HSE06 run on wurtzite AlN (P63mc), Sb on N's site, net spin 0 μB at charge +6 and 1 μB at charge +5 (remark: one charge is never the lowest (negative U); an unsure charge correction; such values missed their lab check) finished: free-to-bound emission linewidth at 0 K (electron capture in charge state +6) = 0.53 eV
optB88-vdW//rev-vdW-DF2 run on CoH(PF3)4/CoSi2(111) (Si-terminated, Si precoverage 6.1 nm⁻²), 1.49 nm² cell (remark: the same calculation in rev-vdW-DF2 missed its lab check on clean surfaces) finished: adsorbate binding energy (negative = attractive) = -0.92 eV, change in E_ads with respect to the pristine surface (positive = less strongly bound) = -0.17 eV
ωB97M-V with measured sublimation enthalpies run on reaction Rh(MeCp)(chd)(g) + 33/2 O3(g) → Rh(s) + C6H6(g) + 6 CO2(g) + 33/2 O2(g) + 9/2 H2O(g), chd: 1,3-cyclohexadiene (remark: this method missed its lab check) finished: ΔH(298 K) of reaction = -67.91 eV
HISS run on 4H-carborundum (P6_3mc), Ru interstitial, net spin 1 μB at charge +1 and 0 μB at charge 0, in a metastable form at charge +1 (remark: one charge is never the lowest (negative U); this method missed its lab check) finished: (+/0) CTL above the VBM = 1.87 eV, (+/0) CTL below the CBM = 1.81 eV
harmonic transition-state theory on optB88-vdW//rev-vdW-DF2 run on H elimination from adsorbed cyclo[CH2CH2CH2CHCH] to cyclo[CH2CH2CHCHCH]* and H* on the C54-TiSi2(131) surface terminated by both Si and Ti (axes a < b < c) (remark: the same calculation in rev-vdW-DF2 missed its lab check on barriers) finished: log10 of the forward rate constant in s⁻¹ at 200 °C = 8.4, log10 of the forward rate constant in s⁻¹ at 300 °C = 9.3, log10 of the forward rate constant in s⁻¹ at 400 °C = 9.9, lg(k_rev/s⁻¹) at 300 °C, site-normalised, unit coverages = 10.4, base-10 logarithm of the reactive sticking coefficient at 300 °C = 0.0
HISS run on interstitial O2 in amorphous Ga-Zn-O (Ga:Zn = 1:1), mean over sites beside voids (remark: a learned potential made the glass; not checked against measurements, and a related check on crystals missed) finished: (0/2-) CTL below the CBM = 1.36 eV, (0/-) CTL below the CBM = 1.40 eV, (-/2-) CTL below the CBM = 1.33 eV
HSE06 on r2SCAN geometries run on amorphous indium gallium zinc oxide with an atomic ratio of In:Ga:Zn = 2:3:1, O atom (bonded to 1 In and 2 Ga; 3.84 Å from the defect) at an O vacancy (charge +2; the missing O was bonded to 1 In and 2 Ga; nearest metals Ga at 2.2 Å, In at 2.2 Å, Ga at 2.8 Å, Zn at 3.0 Å and In at 3.1 Å) (remark: such values missed their lab check; a learned potential made the glass) finished: ¹⁷O C_Q = 5.39 MHz
rev-vdW-DF2//r2SCAN+rVV10 run on initially clean W(110) after adsorption of 3.5 N atoms per nm², removal of one surface atom as W(g), 0.85 nm² cell (remark: not checked against measurements; an upper bound) finished: energy cost of removal at the easiest site found, with any ligands abstracted from the surface = 9.75 eV
r2SCAN+rVV10 run on Zn/W co-doped rocksalt GaN with 25% Zn and 8.33% W on the cation sites, stress-free, one quasi-random Ga32Zn12W4N48 cell (remark: not checked against measurements) finished: unit-cell parameter a = 4.266 Å
PBEsol with a finer k-mesh on r2SCAN+rVV10 geometries run on short-circuited Pt(110)/ZrO2(001)/Pt(110) capacitor with a polar Pca2_1 film, 8 cation planes thick, fcc Pt strained to fit the film, abrupt single-domain model, polarization counted from cubic fluorite, polarized from bottom to top, with one O moved from the film's outermost layer into the electrode at the bottom interface, one per 80 Å², neutral cell (remark: the same calculation in r2SCAN+rVV10 missed its lab check; the electrode is strained by up to 5.3%; an electrode reconstructed; the defect may be spread over several sites) finished: energy change on moving that oxygen atom into the electrode = 3.22 eV
TASK on r2SCAN geometries run on Zn2SnO4 (P4122) with W on 6.25% of the Sn sites (7.7×10²⁰ cm⁻³), periodic array of neutral dopants, at the undoped r2SCAN lattice, no spin-orbit coupling (remark: not checked against measurements; dopant states pin the Fermi level, so the carrier count is an estimate) finished: band centre of the lowest spin-majority W d band within the conduction band, measured from the valence band maximum = 3.49 eV, bottom of the lowest-lying majority-spin tungsten d band in the conduction band above the valence-band edge = 3.43 eV, E_top − E_VBM of the lowest majority-spin W d resonance in the conduction band = 3.51 eV, filling fraction of the lowest majority-spin W d level resonant with the conduction band = 52 %, W site-projected fraction of the lowest majority-channel W d-like CB state = 67 %
HSE06 on r2SCAN geometries run on amorphous indium gallium zinc oxide with an atomic ratio of In:Ga:Zn = 10:1:1, O atom (neighbours Zn at 1.92 Å (which has 4 O), Ga at 1.94 Å (4 O), In at 2.24 Å (4 O), In at 2.28 Å (5 O); 3.47 Å from the defect) at an O vacancy holding one H (charge 0; as H on metal; the missing O was bonded to 2 In and 1 Ga; nearest metals In at 2.1 Å, Ga at 2.2 Å, In at 2.4 Å, Zn at 3.8 Å and In at 3.9 Å) (remark: not checked against measurements; a learned potential made the glass; it may ionize in a larger cell; this form is never the stable one in HSE06) finished: ¹⁷O isotropic hfcc = -72.1 MHz, ¹⁷O hyperfine tensor eigenvalue closest to zero = -58.9 MHz, oxygen-17 principal hyperfine parameter A of intermediate magnitude = -59.2 MHz, ¹⁷O hyperfine tensor eigenvalue of greatest magnitude = -98.2 MHz
r2SCAN on HSE06 geometries run on α-aluminum(III) oxide (R-3c), F substituting for O paired with Ca substituting for Al, charge +2, spin 1, about C1 symmetry, nucleus: O with 3 Al at 1.86 to 1.96 Å, 1 O at 2.13 Å and 1 Ca at 2.14 Å, 2.13 Å from the atom with the most spin, mean of 2 alike finished: ¹⁷O quadrupole coupling constant = -6.03 MHz, net spin within the atom's Voronoi cell = 0.406 electrons
ωB97X-D3(BJ) run on the reactant complex of the gas-phase protolysis RhF6 + HCOOH → Rh(HCOO)F5 + HF, quartet finished: Rh–F separation for the bond that undergoes scission in the reaction = 2.04 Å, MBO of the Rh–F bond that breaks in the reaction = 0.40, H–O separation for the bond that undergoes scission in the reaction = 1.31 Å, MBO of the H–O bond that breaks in the reaction = 0.36, distance between the Rh and O atoms that become bonded in the reaction = 3.66 Å, Mayer bond order of the Rh–O bond formed in the reaction = 0.00
LDA on PBEsol geometries run on molybdenum (Im-3m), randomly distributed W_Mo substitutional defects, 12.0 per 100 lattice sites finished: electronic density of states at the Fermi energy, N(EF) = 0.55 states/(eV atom)
PBE0-D3(BJ)//ωB97X-D3(BJ) run on gas-phase ligand-exchange reaction WOF4 + GeH4 → WH(O)F3 + GeH3F (remark: not checked against measurements) finished: H(TS) − H(separated reactants) at 298 K on the singlet (S = 0) surface = 105.0 kJ/mol